{"compound": "conversion of adsorbed CH3N(C)CH3 and adsorbed oxygen into adsorbed CH3N(C)CH2 and adsorbed OH on W(110)", "method": "optB88-vdW//rev-vdW-DF2", "remark": "not checked against measurements", "ΔE_rxn (species adsorbed separately) [eV]": 0.95}
{"compound": "H2O(a) → OH(a) + H(a) on the Cu(111) facet", "method": "rev-vdW-DF2", "remark": "not checked against measurements", "ΔE_rxn (species adsorbed separately) [eV]": 0.01}